DFT results

Crystal & Space group & Method & Remark & Energy relative to the composition-weighted average of LaAlO$_{3}$ and LuAlO$_{3}$ in their Pm$\bar{3}$m forms [meV/atom] \\
\hline
LaLuAl2O6 & P4/mmm & AM05 & doubtful: it includes the strain energy of another functional's geometry & 4.705 \\